compound; space group; system; theory; remark; result
C; Fd-3m; Sb on C's site, charge +1, no free-carrier scattering, 1e20 defects/cm³; r2SCAN + T-matrix and Boltzmann transport; this method missed its lab check on dopants that give free carriers; "lattice thermal conductivity at 300 K with a boundary scattering length of 20 nm 61.6 W/mK; lattice thermal conductivity at 300 K with a boundary scattering length of 100 nm 162 W/mK; lattice thermal conductivity at 300 K with a boundary scattering length of 1000 nm 287 W/mK"
ZnInGaO₄; R3m; Co atom occupying an In lattice site, ordered model, neutral, averaged over directions; HSE06 (partly with r2SCAN force constants) + T-matrix and Boltzmann transport; "the same calculation in r2SCAN missed its lab check; the real, disordered material conducts heat much less well"; "300 K lattice thermal conductivity at a defect density of 1E17 cm-3 25.4 W/mK; κ_L at 300 K with 1 × 10¹⁸ defects/cm³ 25.4 W/mK; phonon thermal conductivity at 300 K and a defect density of 1 × 10¹⁹ cm⁻³ 25.2 W/mK; κ_latt(300 K) at a defect concentration of 1×10²⁰ cm⁻³ 23.7 W/mK; lattice thermal conductivity κ_L (300 K, 1e21 defects/cm³) 17.1 W/mK"
wurtzite BeO; P63mc; H on O's site, charge +1, no free-carrier scattering, 1e20 defects/cm³, averaged over directions; HSE06 (partly with r2SCAN force constants) + T-matrix and Boltzmann transport; the same calculation in r2SCAN missed its lab check on dopants that give free carriers; lattice thermal conductivity at 300 K with defect scattering from the mass difference only 303 W/mK
cubic BP; -; Zr atom occupying a B lattice site, charge +1, Zr relaxed off the site, no free-carrier scattering, 1e20 defects/cm³; r2SCAN + T-matrix and Boltzmann transport; this method missed its lab check on dopants that give free carriers; "lattice thermal conductivity at 300 K with a boundary scattering length of 20 nm 23.6 W/mK; lattice thermal conductivity at 300 K with a boundary scattering length of 100 nm 45.6 W/mK; lattice thermal conductivity at 300 K with a boundary scattering length of 1000 nm 68.7 W/mK"
4H-SiC; P63mc; As on Si's site, 4H polytype, quasi-cubic (k) Si site, charge +1, no free-carrier scattering, 1e20 defects/cm³, averaged over directions; PBEsol (partly with r2SCAN force constants) + T-matrix and Boltzmann transport; the same calculation in r2SCAN missed its lab check on dopants that give free carriers; lattice thermal conductivity at 300 K with defect scattering from the mass difference only 217 W/mK
alpha-Al₂O₃; -; interstitial F, charge -1, no free-carrier scattering, 1e20 defects/cm³, averaged over directions; HSE06 (partly with r2SCAN force constants) + T-matrix and Boltzmann transport; "the same calculation in r2SCAN missed its lab check on dopants that give free carriers; the defect's scattering is probably a little low"; "lattice thermal conductivity at 300 K with a boundary scattering length of 20 nm 11.0 W/mK; lattice thermal conductivity at 300 K with a boundary scattering length of 100 nm 17.7 W/mK; lattice thermal conductivity at 300 K with a boundary scattering length of 1000 nm 26.2 W/mK"
β-Si₃N₄; -; Nb atom occupying a Si lattice site, charge +1, no free-carrier scattering, 1e20 defects/cm³; HSE06 (partly with r2SCAN force constants) + T-matrix and Boltzmann transport; "the same calculation in r2SCAN missed its lab check on dopants that give free carriers; the defect's scattering is probably a little low; may not be converged in the phonon mesh; this method makes the pure crystal's conductivity far too high"; "300 K lattice thermal conductivity k_⊥c 59.4 W/mK; lattice contribution to the thermal conductivity in the c direction at 300 K 111 W/mK"
β-Ga₂O₃; C2/m; Al atom occupying a Ga lattice site, tetrahedral Ga site, neutral, averaged over directions; r2SCAN + T-matrix and Boltzmann transport; this method missed its lab check; "300 K lattice thermal conductivity at a defect density of 1E17 cm-3 18.7 W/mK; κ_L at 300 K with 1 × 10¹⁸ defects/cm³ 18.7 W/mK; phonon thermal conductivity at 300 K and a defect density of 1 × 10¹⁹ cm⁻³ 18.6 W/mK; κ_latt(300 K) at a defect concentration of 1×10²⁰ cm⁻³ 17.9 W/mK; lattice thermal conductivity κ_L (300 K, 1e21 defects/cm³) 14.2 W/mK"
MgO; Fm3̄m; K atom occupying a Mg lattice site, charge -1, no free-carrier scattering, 1e20 defects/cm³; HSE06 (partly with r2SCAN force constants) + T-matrix and Boltzmann transport; "the same calculation in r2SCAN missed its lab check on dopants that give free carriers; the defect's scattering is probably a little low"; lattice thermal conductivity at 300 K with defect scattering from force-constant changes only 45.0 W/mK
wurtzite AlN; P6₃mc; Ca atom occupying an Al lattice site, charge -1, no free-carrier scattering, 1e20 defects/cm³, averaged over directions; PBEsol (partly with r2SCAN force constants) + T-matrix and Boltzmann transport; "the same calculation in r2SCAN missed its lab check on dopants that give free carriers; the defect's scattering is probably a little low"; lattice thermal conductivity at 300 K with defect scattering from force-constant changes only 163 W/mK
wurtzite ZnO; -; C atom occupying an O lattice site, neutral, 2 unpaired electrons, 1e20 defects/cm³, averaged over directions; HSE06 (partly with r2SCAN force constants) + T-matrix and Boltzmann transport; "the same calculation in r2SCAN missed its lab check; leaves out scattering by the defect's spin or reorientation; the change in the bonds probably reaches beyond the atoms calculated; from a small supercell, whose images affect the defect strongly"; "lattice thermal conductivity at 300 K with defect scattering from the mass difference only 54.1 W/mK; lattice thermal conductivity at 300 K with defect scattering from force-constant changes only 32.7 W/mK"
cubic BN; -; interstitial Si, neutral; PBEsol (partly with r2SCAN force constants) + T-matrix and Boltzmann transport; "the same calculation in r2SCAN missed its lab check; from a small supercell, whose images affect the defect strongly"; "300 K lattice thermal conductivity at a defect density of 1E17 cm-3 863 W/mK; κ_L at 300 K with 1 × 10¹⁸ defects/cm³ 821 W/mK; phonon thermal conductivity at 300 K and a defect density of 1 × 10¹⁹ cm⁻³ 597 W/mK; κ_latt(300 K) at a defect concentration of 1×10²⁰ cm⁻³ 231 W/mK"
zinc-blende AlAs; F4̄3m; Be atom occupying an Al lattice site, charge -1, no free-carrier scattering, 1e20 defects/cm³; HSE06 (partly with r2SCAN force constants) + T-matrix and Boltzmann transport; "the same calculation in r2SCAN missed its lab check on dopants that give free carriers; the defect's scattering is probably a little low"; "lattice thermal conductivity at 300 K with a boundary scattering length of 20 nm 8.58 W/mK; lattice thermal conductivity at 300 K with a boundary scattering length of 100 nm 22.5 W/mK; lattice thermal conductivity at 300 K with a boundary scattering length of 1000 nm 51.0 W/mK"
zinc-blende InP; -; Nb atom occupying an In lattice site, neutral, 2 unpaired electrons, 1e20 defects/cm³; r2SCAN + T-matrix and Boltzmann transport; "this method missed its lab check; leaves out scattering by the defect's spin or reorientation"; "lattice thermal conductivity at 300 K with defect scattering from the mass difference only 56.8 W/mK; lattice thermal conductivity at 300 K with defect scattering from force-constant changes only 43.8 W/mK"